First-principles data

rev-vdW-DF2 predicts that Tl2SnF2Br2Cl2 (C2/m) has an alloy formation enthalpy from the C2/m parent compounds Tl2SnF2Cl4 and Tl2SnF2Br4 of -1.230 meV/atom.